Crystal	Case	Functional	Remark	¹⁷O QCC (C_Q) [MHz]	Asymmetry parameter η of the electric field gradient tensor
InGaZnO4 in the amorphous state	O atom (bonded to 3 In and 1 Ga; to 2 In and 1 Ga without the defect; 3.96 Å from the defect) at an O vacancy (charge 0; the missing O was bonded to 1 Ga and 2 Zn; nearest metals Ga at 1.5 Å, Zn at 1.5 Å, Zn at 2.2 Å, Ga at 3.2 Å and Ga at 3.6 Å)	r2SCAN	such values missed their lab check; a learned potential made the glass	2.99	0.28